Computed values

Calculations on AuZn2Ga (R3m) with HSE06 yield a D(E) averaged from about 0.2 eV below to about 0.2 eV above EF of 0.263 states/eV per atom.